Computed values

clean GaAs(001)-β2(2×4), reaction AsH2C(CH3)3(g) → AsHC(CH3)3* + H* (dissociative adsorption) at the two atoms of one dimer (bare As and bare As), the dimer is a top one, 2.55 nm² cell / r²SCAN+rVV10 / d(As–As) at the TS (bond formed) 3.06 angstrom / d(H–As) at the TS (bond formed) 1.53 angstrom / TS bond length of the As–H bond that is cleaved 2.53 angstrom / lower bound on the imaginary mode frequency at the first-order saddle point 446 cm⁻¹